Computed values

r²SCAN gives ReRb2CsO4 in I-4, tetragonal (remark: without LO-TO splitting) a highest Γ-point phonon frequency of 856 cm-1.

r²SCAN gives Rh5Ta in Cmmm, orthorhombic a unit-cell edge length a of 3.849 Å, a b-axis length of 11.50 Å, a lattice constant c of 3.861 Å, a density of 13.51 g/cc and a mean distance to the closest neighbouring atom of 2.688 Å.

HSEsol predicts that PtNi3Fe2 in P4/mmm, tetragonal (remark: doubtful: it relaxed to a cell whose proportions differ from the given one's by over 8%) has a magnetization M of 1.6 Bohr magnetons per atom.

r²SCAN gives Al3Ga2ZnMg3 in P-62m, hexagonal a ΔH_f of -0.1 eV/atom.

HSE predicts that Ir2MoHf3 in Cmmm, orthorhombic has a N(E) within ~0.2 eV of E_F of 0.315 states/eV per atom, an isotropic shear modulus μ (Hill approximation) of 100.9 GPa, an E_VRH of 260.8 GPa, a Poisson's ratio (Hill) of 0.293, a v_L (polycrystal) of 4.622 km s⁻¹ and a S-wave velocity of the polycrystalline material of 2.502 km s⁻¹.

HSE predicts that CrTa7 in Cmmm, orthorhombic has a θ_D from the mean sound velocity of 215.3 K.

PET-MAD-S 1.6 (machine-learned potential) predicts that SrCa5Ga4As8 in C2 has an isotropic shear modulus μ (Hill approximation) of 28.24 GPa, an E_VRH of 71.10 GPa, a maximum phonon frequency at Γ (simulation cell) of 256.9 cm-1, a mixing enthalpy with respect to C2/c Ca3Ga2As4 and C2/c Sr3Ga2As4 of 14.50 meV/atom, a Poisson's ratio (Hill) of 0.259 and a v_L (polycrystal) of 4.473 km s⁻¹.

LDA gives GeTa3C3Sn in Amm2, orthorhombic (remark: doubtful: it includes the strain energy of another functional's geometry) a ΔH_f of 0.4 eV/atom.

r²SCAN gives PtPdNi4 in F-43m (remark: without LO-TO splitting) a highest Γ-point phonon frequency of 378 cm-1.

LDA predicts that CaCu2SiS4 in I-42m has a lowest optical phonon frequency at Γ (imaginary shown as negative) of 53.59 cm-1.

SevenNet-0+D3(BJ) (machine-learned potential) predicts that PNO2F6 in Cmmm, orthorhombic (pressure: 1 GPa) has a cell volume per atom of 12 A^3/atom.

B3LYP+SOC predicts that Ge3SiO8 in Immm, orthorhombic (at the lattice parameters of Sn3SiO8) has a calculated band gap of 1.8 eV.